compound & system & theory & remark & reaction energy (electronic) [eV] & reaction free energy ΔG(T = 200 °C, p$_{i}$ = 1 bar for each gas) [eV] & reaction free energy ΔG(T = 300 °C, p$_{i}$ = 1 bar for each gas) [eV] & reaction free energy ΔG(T = 400 °C, p$_{i}$ = 1 bar for each gas) [eV] \\
\hline
reaction Hf(CH3)2Cp2(g) + 3 H2(g) + 2 SiH4(g) → HfSi2(s) + 9/2 C2H4(g) + 3 CH4(g) & - & r²SCAN+rVV10//rev-vdW-DF2 & this method missed its lab check, putting depositions too far uphill & -2.56 & -3.10 & -3.39 & -3.66 \\
reaction Ru(chd)(CO)3(g) + Al(CH3)3(g) → RuAl(s) + C6H6(g) + 1/4 C2H4(g) + 3 CO(g) + 5/2 CH4(g) & chd: 1,3-cyclohexadiene & optB88-vdW//rev-vdW-DF2 & this method missed its lab check, putting depositions too far uphill & -0.06 & -3.07 & -3.65 & -4.22 \\
deposition of solid Mo by Mo(PF$_{3}$)$_{6}$(g) + O$_{2}$(g) → Mo(s) + 2 POF$_{3}$(g) + 4 PF$_{3}$(g) & - & RPBE//rev-vdW-DF2 & this method missed its lab check, putting depositions too far uphill & -3.30 & -6.72 & -7.37 & -8.01 \\
reaction Sc(Me-amd)3(g) + 1/3 Si3H8(g) → ScSi(s) + 3 C2H4(g) + 6 HCN(g) + 35/6 H2(g) & Me-amd: N,N'-dimethylacetamidinate & r²SCAN+rVV10//rev-vdW-DF2 & this method missed its lab check, putting depositions too far uphill & 15.76 & 5.00 & 3.11 & 1.22 \\